DFT results

We ran harmonic transition-state theory on optB88-vdW//rev-vdW-DF2 on decomposition of adsorbed Al(C2H5)3Cl to adsorbed Al(C2H5)2Cl and adsorbed C2H5 on Al/Co-terminated CoAl(110) (remark: the same calculation in rev-vdW-DF2 missed its lab check on barriers; close to its periodic image, so may depend on the cell's size; the barrier may be too low, as DFT didn't follow the whole path) and found that its base-10 logarithm of the forward reaction rate constant in s⁻¹ at 200 °C is 12.3, its base-10 logarithm of the forward reaction rate constant in s⁻¹ at 300 °C is 12.5, its base-10 logarithm of the forward reaction rate constant in s⁻¹ at 400 °C is 12.6 and its log10 of the reverse rate constant in s⁻¹ at 300 °C, per site at unit coverages is 3.7.

When the reaction SrH* + F* → Sr vacancy + SrHF(g) at a top Sr atom (originally bonded to 7 F) on SrF2 (111) (1.29 nm^2 surface supercell) is calculated with rev-vdW-DF2//r2SCAN+rVV10 (remark: not checked against measurements), the E_des of the etch product is 5.99 eV.

We ran r2SCAN+rVV10//rev-vdW-DF2 on the reaction CH* → C* + H* on Mo/Si-terminated tetragonal MoSi2(110) (remark: not checked against measurements) and found that its reaction energy relative to isolated adsorbed species, without coadsorbate interactions is 0.98 eV.

We ran HSE06 + Boltzmann transport with a constant mean free path on Al3Ru2 in No. 139 (r2SCAN-optimized geometry) (remark: the same calculation in r2SCAN missed its lab check; so anisotropic that a polycrystal's value can lie far from the mean) and found that its apparent Hall density at T = 295 K based on the magnitude of the average R_H is 1.97 ×10²² cm⁻³ and its Hall mobility μ_H at 295 K per nanometer of mean free path is 1.84 cm²/Vs.

We ran rev-vdW-DF2 on the reaction MoOBr4* → MoBr4* + O* on Si-terminated Mo3Si(110) and found that its stretched Mo-O bond length in the TS geometry (bond breaking) is 2.77 angstrom, its abs(ν_imag) at the TS, rigid slab is 130 cm-1, its net charge on the adsorbate at the saddle point (Bader partitioning) is -2.19 e and its ΔZPE‡ (forward) is -0.01 eV.

When N replacing O neighboring the H interstitial in alpha-alumina in No. 167 (charge-state-specific ground-state geometry) is calculated with HSEsol (remark: not checked against measurements), the Ω_rel for q = +1 with E_F at the valence-band maximum is 4.5 Å³ and the relaxation volume of the defect with charge +1, electron chemical potential at the CBM is 12.5 Å³.

When one Mo adatom on the Cu(111) surface biaxially compressed by 3% is calculated with transition-state theory on RPBE with r2SCAN+rVV10's prefactor (remark: not checked against measurements; only a scale, as the barrier is under 3 kT), the rate constant k_hop(25 °C) per path, easiest direction is 6.7e+11 s⁻¹, the rate constant k_hop(100 °C) per path, easiest direction is 7.2e+11 s⁻¹, the rate constant k_hop(250 °C) per path, easiest direction is 7.9e+11 s⁻¹ and the rate constant k_hop(400 °C) per path, easiest direction is 8.3e+11 s⁻¹.

We ran DD-r2SCAN on Al on Ga's site next to a vacancy of O in InGaZnO4 in P2/m (with its cations ordered, on the O site with 1 Ga + 3 In neighbours at a mean 2.15 Å, net spin 0 μB at charge +2 and 1 μB at charge +1) (remark: one charge is never the lowest (negative U); the pair isn't bound at some charges; such values missed their lab check) and found that its vertical photoionization energy for electron emission from charge state +1 is 1.68 eV and its vertical emission energy for recombination of a valence band hole with the defect in charge state +1 is 2.40 eV.

When gaseous CF3CH=CHCF3 (name: (E)-1,1,1,4,4,4-hexafluoro-2-butene) is calculated with ωB97M-V//ωB97X-D3(BJ), the C 2p character of the added electron's orbital in the geometry-optimised anion is 86 %, the F 2p character of the added electron's orbital in the geometry-optimised anion is 9 % and the rms radius of the added electron's orbital at the anion equilibrium geometry is 1.8 angstrom.

We ran r2SCAN ΔSCF on an O atom (neighbours Ga at 1.95 Å (which has 5 O), Zn at 1.96 Å (4 O), Zn at 2.00 Å (4 O), In at 2.20 Å (5 O)) in amorphous mixed oxide of indium, gallium and zinc in the atomic proportions 1:3:2 (pristine structure from quench run 3) (remark: not checked against measurements; a learned potential made the glass) and found that its ΔE_B(O 1s) with respect to the pristine-film O average is 0.06 eV.

We ran rev-vdW-DF2 on the decomposition of surface-bound N2H4 to surface-bound NH2NH and H on Ir(111) with 13.6 coadsorbed F atoms per nm² (cell cross-section 1.03 nm^2) (remark: not checked against measurements) and found that its reaction energy relative to isolated adsorbed species, without coadsorbate interactions is 1.22 eV.

When dissociative electron ionisation of an isolated IrHCl2 molecule giving neutral IrHCl, Cl⁺ and 2 outgoing electrons is calculated with B2GP-PLYP-D3(BJ)//ωB97X-D3(BJ) (remark: not checked against measurements), the 0 K thermochemical threshold energy is 16.65 eV.

When one impact of a neutral 4 eV Xe atom on bare Pt(111) surface (target at 0 K, bombarded at 45° to the normal, line of incidence 1.69 and 0.41 Å from two Pt atoms in the top surface plane) is calculated with r2SCAN molecular dynamics (remark: not checked against measurements; one trajectory, not a mean), the number of substrate bonds left broken is 0.00.

When zinc blende GaN with Hf on 6.25% of the cation sites and compensating vacancies on 2.08% of the cation sites (stress-free, one quasi-random Ga44Hf3N48 cell) is calculated with HSE06 on r2SCAN+rVV10 geometries (remark: this method missed its lab check), the calculated bandgap (counting any defect levels) is 2.30 eV.

When the aqueous conversion of [HfF(OH)2(H2O)4]⁺ (pentagonal bipyramidal, singlet) to [HfF(OH)2(H2O)3]⁺ (octahedral, singlet) (reaction balanced with liquid water) is calculated with ωB97M-V/SMD//B3LYP-D4 with no outer waters (remark: not checked against measurements), the Gibbs energy change under standard-state conditions at 25 °C is -11.1 kJ/mol.

When vacant O site in amorphous In–Zn oxide (In:Zn = 1:5) (number of atoms: 150, sample index: 6) is calculated with HISS + transition-state theory with r2SCAN prefactors (remark: a learned potential made the glass; not checked against measurements), the log10 of the defect diffusion coefficient in cm²/s at 100 °C, with the Fermi level at the CBM and trapping at charge 0 is -19.3, the log10 of the defect diffusion coefficient in cm²/s at 200 °C, with the Fermi level at the CBM and trapping at charge 0 is -15.3, the log10 of the defect diffusion coefficient in cm²/s at 300 °C, with the Fermi level at the CBM and trapping at charge 0 is -12.7 and the log10 of the defect diffusion coefficient in cm²/s at 400 °C, with the Fermi level at the CBM and trapping at charge 0 is -10.9.

We ran HSE06 on an O vacancy in hexagonal lanthanum oxide (O site surrounded by 6 La atoms averaging 2.73 Å away, m_tot(q = 0) = 0 μB, m_tot(q = -1) = 1 μB) (remark: one charge is never the lowest (negative U); such energies were too low in their lab check) and found that its vertical photoionization energy for electron emission from charge state -1 is 1.18 eV.

We ran HSE06-D3(BJ)//r2SCAN+rVV10 on the etch step *OH + *OH → *O + H2O(g) (H2O forming from OH and a neighbouring OH; once the site has reacted with 2 HBr) on pristine MgO(100) (supercell cross-section 1.41 nm²) (remark: not checked against measurements) and found that its desorption energy E_des of the volatile product is 1.17 eV.

We ran HSE06 on C_i near the SiO2/4H-SiC interface, polar (0001) and (000-1) faces (0.6 Å into the amorphous SiO2 from interface 2, the C face, (000-1), of 4H-SiC against SiO2, bonded to 1 C + 2 O at charge +2, bonded to 1 C + 1 H + 1 O + 1 Si at charge -2, Fermi level at the VBM of 4H-SiC, against graphite) (remark: one site in one model; includes a wider rearrangement of the stack; the defect moves or rebonds away from this site; not checked against measurements) and found that its defect formation energy in charge state -2 is 9.16 eV.

We ran harmonic transition-state theory on RPBE//rev-vdW-DF2 on the reaction Ru(Me-amd)2(CO)2* → Ru(CH3NC(CH3)NCH2)(Me-amd)(CO)2* + H* on Ru/Si-terminated CsCl-type RuSi(110) (Me-amd: N,N'-dimethylacetamidinate) (remark: no saddle, and the path may rise further) and found that its log10 of the reverse rate constant in s⁻¹ at 300 °C, per site at unit coverages is 13.1 and its log₁₀ of the surface reaction probability per collision from the gas phase at 300 °C is -16.7.

We ran HSE06 on Sn on In's site with added H near the interface of amorphous HfO2 on amorphous In2O3 (0.3 Å into the amorphous In2O3 from interface 1) (remark: one site in one model; one charge is only metastable; the glass itself may hold the carrier; its depth differs with its charge; this method missed its lab check) and found that its +2/0 CTL referenced to the VBM of amorphous In2O3 is 2.98 eV.

When an O vacancy near the interface of monoclinic HfO2(001) on amorphous SiO2 (5.9 Å into the monoclinic HfO2 from interface 2, at a site bonded to 3 Hf) is calculated with HSE06 (remark: one site in one model; this method missed its lab check), the vertical level above the valence band of monoclinic HfO2, charge +2 to +1 is 5.08 eV, the E_rel (q: +2 → +1, after the vertical transition) is 1.30 eV, the vertical level above the valence band of monoclinic HfO2, charge +1 to +2 is 2.42 eV, the E_rel (q: +1 → +2, after the vertical transition) is 1.37 eV and the mass-weighted structural difference between the equilibrium geometries in charge states +2 and +1 is 4.0 amu^½ Å.

When gaseous ScMe2(OH) (name: hydroxodimethylscandium) is calculated with B2GP-PLYP-D3(BJ)//ωB97X-D3(BJ) (remark: not checked against measurements), the vertical IE is 8.70 eV, the adiabatic ionisation potential (AIP) is 8.08 eV, the vertical EA is 0.28 eV, the adiabatic electron affinity is 0.50 eV and the first VDE of the corresponding monoanion is 0.74 eV.

We ran r2SCAN+rVV10//rev-vdW-DF2 on BH2OC(CH3)(CHC(CH3)(O)) adsorbed on Mo(111) (remark: the same calculation in rev-vdW-DF2 missed its lab check on binding energies) and found that its harmonic free energy of adsorption at 10 Pa and 200 °C is -2.19 eV, its harmonic free energy of adsorption at 10 Pa and 300 °C is -1.89 eV and its harmonic free energy of adsorption at 10 Pa and 400 °C is -1.59 eV.